{"compound": "vanadium germanide VGe2", "space_group": "#62", "method": "MACE-MPA-0 (machine-learned potential)", "K0 [GPa]": 139}